First-principles data

orthorhombic KO4PZn in Pna2_1, electrons / r²SCAN+SOC / Seebeck coefficient at 900 K (doping 1e+18 per cm³) -548 μV/K / Seebeck coefficient at 900 K (doping 1e+19 per cm³) -351 μV/K / Seebeck coefficient at 900 K (doping 1e+20 per cm³) -167 μV/K